Crystal; Case; Theory; Remark; Core-level Ge 3d5/2 binding energy (from the vacuum level of the adsorbate-free surface, calibrated to one measured line) [eV]; Core-level Ge 3d5/2 binding-energy shift (relative to the substrate's own line) [eV]
Si0.5Ge0.5(100)-(2×1), with one Cl on each dimer atom; "surface Ge atom (bonded to 2 Si and Ge, and to C of the adsorbate; 1.9 Å below the adsorbate-free surface's top heavy atom) beside reacted ZnEt2 (split into C2H5ClZn (with Cl from the slab, on Cl) and C2H5 (on Ge)), coverage 0.82 per nm²"; HSE06 ΔSCF on r2SCAN+rVV10 geometries; "its lab check passed, but had no case like this; one random arrangement of the alloy; a 3p hole stands in for the 3d one; other products may be lower"; 35.11; 0.00
Ge(100)-(2×1) with two H atoms per dimer, one at each end; "surface Ge atom (bonded to 3 O of the adsorbate; 2.4 Å above the adsorbate-free surface's top heavy atom) beside reacted RuO4 (split into GeHO3Ru (with GeH from the slab, on Ge) and O (on Ge)), 0.78 nm⁻² coverage"; PBEsol ΔSCF on r2SCAN+rVV10 geometries; "its lab check passed, but had no case like this; a 3p hole stands in for the 3d one; other products may be lower"; 34.52; 0.82